Crystal, Case, Theory, Remark, Result
decomposition of surface-bound HCOOH to surface-bound CHOH and O on Rh(211) with 2.8 coadsorbed CH2CHCH2 per nm², 1.07 nm² cell, harmonic transition-state theory on optB88-vdW//rev-vdW-DF2, "the same calculation in rev-vdW-DF2 missed its lab check on clean surfaces' barriers; the barrier may be too high, as the path starts above the reactants' lowest state; the layer rearranges into a higher form than its reference, and a lower one may exist", "log10 of the forward rate constant in s⁻¹ (200 °C) -0.1; log10 of the forward rate constant in s⁻¹ (300 °C) 2.0; log10 of the forward rate constant in s⁻¹ (400 °C) 3.5; log10 of the reaction probability per collision from the gas (300 °C, if the layer doesn't block it) -8.9"
elementary reaction MoBr4(ads) + SiH3(ads) → MoBr3(ads) + SiH3Br(ads) on Si-terminated hex-MoSi2(10-11), -, harmonic transition-state theory on optB88-vdW//rev-vdW-DF2, "the same calculation in rev-vdW-DF2 missed its lab check on barriers; the surface itself rearranges; the path's real top is probably higher; only an estimate, as no saddle converged; further bonds break past the saddle", "log10 of the forward rate constant in s⁻¹ (200 °C, per site at unit coverages) 5.3; log10 of the forward rate constant in s⁻¹ (300 °C, per site at unit coverages) 6.6; log10 of the forward rate constant in s⁻¹ (400 °C, per site at unit coverages) 7.5; log10 of the backward rate constant in s⁻¹ (300 °C, per site at unit coverages) 8.6"
reaction Ir(EtCp)(chd)* → Ir(cyclo[CH2CHCHCHCHCH])(EtCp)* + H* on Ir(111) precovered with 5.0 O per nm², "1.61 nm² cell, chd: 1,3-cyclohexadiene", harmonic transition-state theory on RPBE//rev-vdW-DF2, "an adsorbed state may be short-lived; may be too fast, as any rise to the separated fragments isn't counted; the reactant is unbound in this method, so this means little", log10 of the forward rate constant in s⁻¹ (200 °C) 9.2; log10 of the forward rate constant in s⁻¹ (300 °C) 9.8; log10 of the forward rate constant in s⁻¹ (400 °C) 10.2
reaction Al(Me-amd)I2* → Al(Me-amd)I* + I* on Al/Cu-terminated θ-CuAl2(101), "Me-amd: N,N'-dimethylacetamidinate", harmonic transition-state theory on r2SCAN+rVV10//rev-vdW-DF2, the same calculation in rev-vdW-DF2 missed its lab check on barriers; the saddle has no imaginary mode on a rigid slab, "log10 of the forward rate constant in s⁻¹ (200 °C) 12.7; log10 of the forward rate constant in s⁻¹ (300 °C) 12.7; log10 of the forward rate constant in s⁻¹ (400 °C) 12.7; log10 of the backward rate constant in s⁻¹ (300 °C, per site at unit coverages) 9.4; log10 of the reaction probability per collision from the gas (300 °C) 0.0"
step in which adsorbed Al(CH3)3 and adsorbed NiCl2 react to give adsorbed Al(CH3)3Cl and adsorbed NiCl on Al-terminated NiAl(100), -, harmonic transition-state theory on optB88-vdW//rev-vdW-DF2, "the same calculation in rev-vdW-DF2 missed its lab check on barriers; only an estimate, as no saddle converged; further bonds break past the saddle", "log10 of the forward rate constant in s⁻¹ (200 °C, per site at unit coverages) 11.0; log10 of the forward rate constant in s⁻¹ (300 °C, per site at unit coverages) 11.4; log10 of the forward rate constant in s⁻¹ (400 °C, per site at unit coverages) 11.7"
"HCOOH* → HCO* + OH* elementary step on ruthenium (0001) with 1.3 1,3-cyclohexadiene molecules per square nanometre", "1.59 nm² cell, chd: 1,3-cyclohexadiene", harmonic transition-state theory on r2SCAN+rVV10//rev-vdW-DF2, the same calculation in rev-vdW-DF2 missed its lab check on clean surfaces' barriers; the search may have missed a lower arrangement of the layer, log10 of the forward rate constant in s⁻¹ (200 °C) 10.7; log10 of the forward rate constant in s⁻¹ (300 °C) 10.9; log10 of the forward rate constant in s⁻¹ (400 °C) 11.1
"SiH3Cl* ⟶ SiH3* + Cl* on a 9.5 nm⁻² Cl-precovered, Si-terminated NiSi2(111) surface", 1.15 nm² cell, harmonic transition-state theory on RPBE//rev-vdW-DF2, "the surface itself rearranges; the layer rearranges into a higher form than its reference, and a lower one may exist; the reactant is unbound in this method, so this means little", log10 of the forward rate constant in s⁻¹ (200 °C) -34.0; log10 of the forward rate constant in s⁻¹ (300 °C) -26.3; log10 of the forward rate constant in s⁻¹ (400 °C) -20.8
Pt(CH2CHCH2)* + H* → Pt* + CH3CHCH2* on Pt(111), -, harmonic transition-state theory on rev-vdW-DF2, "this method missed its lab check on barriers; the saddle is only one stage's, and another may be higher; DFT didn't follow the whole path", "log10 of the forward rate constant in s⁻¹ (200 °C, per site at unit coverages) 2.5; log10 of the forward rate constant in s⁻¹ (300 °C, per site at unit coverages) 4.3; log10 of the forward rate constant in s⁻¹ (400 °C, per site at unit coverages) 5.6; log10 of the backward rate constant in s⁻¹ (300 °C, per site at unit coverages) 9.6"
elementary step Ni(CH2CHCH2)2* → Ni(CH2CHCH2)* + CH2CHCH2* on NiSi(111) (Ni/Si termination) precovered with 5.2 Cl per nm², 1.16 nm² cell, harmonic transition-state theory on rev-vdW-DF2, "this method missed its lab check on clean surfaces' barriers; the layer rearranges into a higher form than its reference, and a lower one may exist; the search may have missed a lower arrangement of the layer; may be too fast, as any rise to the separated fragments isn't counted", "log10 of the forward rate constant in s⁻¹ (200 °C) 11.6; log10 of the forward rate constant in s⁻¹ (300 °C) 11.9; log10 of the forward rate constant in s⁻¹ (400 °C) 12.1; log10 of the reaction probability per collision from the gas (300 °C, if the layer doesn't block it) 0.0"
the reaction SiH3N(CH3)2* → N(CH3)2* + SiH3* on Ni-terminated δ-Ni2Si(100) (axes b < a < c) precovered with 3.8 N(CH3)2 per nm², 1.05 nm² cell, harmonic transition-state theory on RPBE//rev-vdW-DF2, "the surface itself rearranges; the layer rearranges into a higher form than its reference, and a lower one may exist; the barrier may be too high, as the path starts above the reactants' lowest state; may be too fast, as any rise to the separated fragments isn't counted; the reactant is unbound in this method, so this means little", log10 of the forward rate constant in s⁻¹ (200 °C) -12.8; log10 of the forward rate constant in s⁻¹ (300 °C) -8.6; log10 of the forward rate constant in s⁻¹ (400 °C) -5.6
reaction of adsorbed HCOOH with adsorbed Cl to give adsorbed HCOO and adsorbed HCl on Mo(321) pre-covered with 7.2 Cl atoms per nm², 1.11 nm² cell, harmonic transition-state theory on rev-vdW-DF2, "this method missed its lab check on clean surfaces' barriers; the layer rearranges into a higher form than its reference, and a lower one may exist; the barrier may be too high, as the path starts above the reactants' lowest state", "log10 of the forward rate constant in s⁻¹ (200 °C, per site at unit coverages) -4.3; log10 of the forward rate constant in s⁻¹ (300 °C, per site at unit coverages) -1.1; log10 of the forward rate constant in s⁻¹ (400 °C, per site at unit coverages) 1.1"
*CO2 → *CO + *O on the Al/Ru-terminated RuAl(110) facet, -, harmonic transition-state theory on RPBE//rev-vdW-DF2, "the reactant is unbound in this method, so this means little", log10 of the forward rate constant in s⁻¹ (200 °C) 11.6; log10 of the forward rate constant in s⁻¹ (300 °C) 11.8; log10 of the forward rate constant in s⁻¹ (400 °C) 12.0
the reaction Al(CH3)2Cl* → Al(CH3)2* + Cl* on Al-terminated Al3Ti(110) precovered with 15.0 F per nm², 1.4 nm² cell, harmonic transition-state theory on RPBE//rev-vdW-DF2, "the surface itself rearranges; the layer rearranges into a higher form than its reference, and a lower one may exist; the layer has a lower arrangement that the search missed; may include a further rebuilding of the surface; only an estimate, as no saddle converged; may be too fast, as any rise to the separated fragments isn't counted", log10 of the forward rate constant in s⁻¹ (200 °C) 11.4; log10 of the forward rate constant in s⁻¹ (300 °C) 11.6; log10 of the forward rate constant in s⁻¹ (400 °C) 11.8
the reaction SiH2Cl2* → SiHCl2* + H* on Si-terminated CoSi2(111) precovered with 1.3 iPr-amd per nm², "1.49 nm² cell, iPr-amd: N,N'-diisopropylacetamidinate", harmonic transition-state theory on r2SCAN+rVV10//rev-vdW-DF2, the same calculation in rev-vdW-DF2 missed its lab check on clean surfaces' barriers, "log10 of the forward rate constant in s⁻¹ (200 °C) 5.6; log10 of the forward rate constant in s⁻¹ (300 °C) 6.8; log10 of the forward rate constant in s⁻¹ (400 °C) 7.6; log10 of the backward rate constant in s⁻¹ (300 °C, per site at unit coverages) -5.4; log10 of the reaction probability per collision from the gas (300 °C, if the layer doesn't block it) -6.0"
SiFI3* dissociation to SiI3* + F* over Si-terminated HfSi(210) (lattice constants b < c < a), -, harmonic transition-state theory on optB88-vdW//rev-vdW-DF2, the same calculation in rev-vdW-DF2 missed its lab check on barriers; an adsorbate has partly split; it probably has a faster way to split, "log10 of the forward rate constant in s⁻¹ (200 °C) -1.9; log10 of the forward rate constant in s⁻¹ (300 °C) 0.6; log10 of the forward rate constant in s⁻¹ (400 °C) 2.3; log10 of the backward rate constant in s⁻¹ (300 °C, per site at unit coverages) -4.7"
the reaction SiN(CH3)2* → N(CH3)2* + Si* on Sc/Si-terminated ScSi(010) (axes c < a < b), -, harmonic transition-state theory on optB88-vdW//rev-vdW-DF2, the same calculation in rev-vdW-DF2 missed its lab check on barriers, "log10 of the forward rate constant in s⁻¹ (200 °C) 9.8; log10 of the forward rate constant in s⁻¹ (300 °C) 10.4; log10 of the forward rate constant in s⁻¹ (400 °C) 10.8; log10 of the backward rate constant in s⁻¹ (300 °C, per site at unit coverages) 5.5"
the reaction PCH3* → CH3* + P* on Al/Cu-terminated η2-CuAl(001) (axes b < c < a), -, harmonic transition-state theory on optB88-vdW//rev-vdW-DF2, the same calculation in rev-vdW-DF2 missed its lab check on barriers, "log10 of the forward rate constant in s⁻¹ (200 °C) 1.6; log10 of the forward rate constant in s⁻¹ (300 °C) 3.6; log10 of the forward rate constant in s⁻¹ (400 °C) 5.0; log10 of the backward rate constant in s⁻¹ (300 °C, per site at unit coverages) -3.0"
reaction Si2H6* + Cl* → SiH3SiH2* + HCl* on Si-terminated MnP-type RhSi(011) (axes b < a < c) precovered with 8.8 Cl per nm², 1.58 nm² cell, harmonic transition-state theory on optB88-vdW//rev-vdW-DF2, the same calculation in rev-vdW-DF2 missed its lab check on clean surfaces' barriers; an adsorbed state may be short-lived; a lower minimum lies just before the saddle; DFT didn't follow the whole path, "log10 of the forward rate constant in s⁻¹ (200 °C, per site at unit coverages) 1.2; log10 of the forward rate constant in s⁻¹ (300 °C, per site at unit coverages) 2.8; log10 of the forward rate constant in s⁻¹ (400 °C, per site at unit coverages) 4.0"
reaction Hf(cyclo[CCHCHCHCH])Cp(NH)Cl* → Hf(cyclo[CCHCHCHCH])CpCl* + NH* on Hf/N-terminated HfN(100), -, harmonic transition-state theory on rev-vdW-DF2, this method missed its lab check on barriers, "log10 of the forward rate constant in s⁻¹ (200 °C) -3.8; log10 of the forward rate constant in s⁻¹ (300 °C) -0.9; log10 of the forward rate constant in s⁻¹ (400 °C) 1.2; log10 of the backward rate constant in s⁻¹ (300 °C, per site at unit coverages) 8.3"
"SiH4(ads) → SiH3(ads) + H(ads) on TiSi2(111) (C54 phase, Si termination, F precoverage 15.4 nm⁻²)", 1.36 nm² cell, harmonic transition-state theory on RPBE//rev-vdW-DF2, "the surface itself rearranges; the layer rearranges into a lower form than its reference; the layer has a lower arrangement that the search missed; counts from the reactant's rearranged layer; may include a further rebuilding of the surface; the barrier may be too low, as DFT didn't follow the whole path; the reactant is unbound in this method, so this means little", log10 of the forward rate constant in s⁻¹ (200 °C) -8.3; log10 of the forward rate constant in s⁻¹ (300 °C) -5.0; log10 of the forward rate constant in s⁻¹ (400 °C) -2.6
reaction H2* → 2 H* on Si-terminated IrSi(011) (axes b < a < c) precovered with 15.3 Si per nm², 1.57 nm² cell, harmonic transition-state theory on rev-vdW-DF2, "this method missed its lab check on clean surfaces' barriers; a stray imaginary mode, so a lower structure may lie near; the layer is metastable", log10 of the forward rate constant in s⁻¹ (200 °C) 3.4; log10 of the forward rate constant in s⁻¹ (300 °C) 4.4; log10 of the forward rate constant in s⁻¹ (400 °C) 5.1